{"formula": "RbVCl3", "sg": "P63/mmc", "case": "+2.25% biaxial strain in the (0001) plane, other dimensions held", "xc": "PBE", "highest spin magnetic moment among all atomic sites [μB]": 2.608, "total energy per atom referenced to zero strain [meV atom⁻¹]": 2.174, "half-trace of the in-plane stress tensor (compression negative) [GPa]": 0.671, "lab value": "unstrained RbVCl3 (P63/mmc): ordered moment 2.3 μB (for V, extrapolated to 0 K)"}
{"formula": "orthorhombic CoMnNiO4", "sg": "Imma", "xc": "r²SCAN", "highest spin magnetic moment among all atomic sites [μB]": 3.080}
{"formula": "monoclinic MnNi3O4", "sg": "P2/m", "case": "+1% biaxial strain in the (001) plane", "xc": "PBEsol", "remark": "doubtful: differences from other cells or methods may come from unequal k-meshes, smearings or other settings", "highest spin magnetic moment among all atomic sites [μB]": 3.678}
{"formula": "orthorhombic La2Rh3Ni2B4", "sg": "Fmmm", "xc": "PBE", "highest spin magnetic moment among all atomic sites [μB]": 0.000}
{"formula": "MoOS", "sg": "F-43m", "xc": "WC", "highest spin magnetic moment among all atomic sites [μB]": 1.493}
{"formula": "monoclinic LiFeSb2O7", "sg": "C2", "xc": "r²SCAN", "highest spin magnetic moment among all atomic sites [μB]": 4.130}
{"formula": "monoclinic RbFeTe2", "sg": "C2/c", "xc": "PBE", "highest spin magnetic moment among all atomic sites [μB]": 2.931}
{"formula": "orthorhombic Bi2Cr2Al2O9", "sg": "Pbam", "xc": "r²SCAN", "highest spin magnetic moment among all atomic sites [μB]": 2.830}